Calculated properties

NaAg<sub>2</sub>AsO<sub>4</sub> (I-42m, tetragonal) by OFR2 (remark: doubtful) => direction-averaged hole mass m<sub>h</sub> (harmonic mean) 2.972 mₑ
MnNi<sub>2</sub>Zn (I4/mmm, tetragonal) by r²SCAN => density of states within about 0.2 eV of the Fermi energy 0.355 states/eV per atom, ⟨v<sub>F</sub>⟩ 6.576 10⁵ m/s, degree of spin polarisation around E<sub>F</sub> -6.46 %, largest atomic spin magnetic moment 3.619 μB
GaAl<sub>4</sub>NAs<sub>4</sub> (Cm, monoclinic), beryllium incorporated on the aluminum sublattice (site 1 of 4), 3.57% Be by r²SCAN => unit-cell parameter a 12.70 Å, cell length b 3.788 Å, lattice parameter c 9.394 Å, doped-site bond distance d<sub>avg</sub>, averaged over the 4 nearest neighbours 2.260 Å, ΔV<sub>atom</sub>/V<sub>atom</sub> -0.861 %
ZrPd<sub>14</sub>Au (P4/mmm, tetragonal), neutral zirconium-on-palladium antisite (site 5 of 5), 32-atom cell by PBEsol => density of states within about 0.4 eV of the Fermi energy 0.894 states/eV per atom
Hf5Si3 (P-31m), Pd substituting for Hf (15-fold site), 1 in 30 by MGGAC => density of states within about 0.4 eV of the Fermi energy 0.458 states/eV per atom
RbCaSb, (100) thin film, about 11 Å thick, with Sr for the outermost Ca by HSE06 => E<sub>vac</sub> − E<sub>VBM</sub> 3.17 eV
KNaPdAs<sub>2</sub> (Cmcm, orthorhombic) by vdW-DF2 => heat of formation -0.54 eV/atom
(010)-oriented HfCo<sub>6</sub>Ga<sub>5</sub> surface (Cmmm, orthorhombic), 6.1 Å film by r²SCAN (remark: doubtful) => average nearest-neighbour interatomic distance 2.502 Å, film thickness (nucleus to nucleus) 4.403 Å, separation of the closest pair of atoms 2.454 Å
barium titanium selenide (BaTiSe<sub>3</sub>) (P3m1, trigonal), (11-20) face, 9.0 Å film by MS2 (remark: doubtful: it includes the strain energy of another functional's geometry) => surface energy per unit area -0.04 J m⁻²
V<sub>2</sub>Mo<sub>2</sub>Ge<sub>3</sub>Si<sub>5</sub> (Amm2, orthorhombic), zirconium incorporated on the vanadium sublattice (next to 3 Ge and 7 Si), 1 in 6 by r²SCAN+rVV10 => density of states within about 0.4 eV of the Fermi energy 0.326 states/eV per atom
HfTiSnS6 (Cm), nanosheet, 1-layer by r²SCAN+D3(BJ) => electron effective mass m* 0.60 mₑ
(0001)-oriented MgNi<sub>3</sub> surface (P6<sub>3</sub>/mmc, hexagonal), 8.2 Å film by LDA (remark: doubtful: it includes the strain energy of another functional's geometry) => surface energy per unit area 1.98 J m⁻²
Zn<sub>6</sub>SeTe<sub>5</sub> (Pmm2, orthorhombic), lithium incorporated on the zinc sublattice (site 1 of 4), 1 in 12 by r²SCAN+SOC (remark: doubtful: it includes the strain energy of another functional's geometry) => energy of substitution -0.21 eV
Sr<sub>4</sub>IrAu (P4/mmm, tetragonal) by r²SCAN => heat of formation -0.39 eV/atom
ZnHg<sub>4</sub>S<sub>2</sub>Se<sub>3</sub> (F222, orthorhombic) by r²SCAN => mean atomic volume 26.7 Å^3/atom
(101)-oriented Hf<sub>3</sub>Mn<sub>2</sub>Ir surface (P4/mmm, tetragonal), 12.0 Å film by LDA => density of states within about 0.2 eV of the Fermi energy 0.649 states/eV per atom, degree of spin polarisation around E<sub>F</sub> -16.06 %, largest atomic spin magnetic moment 3.890 μB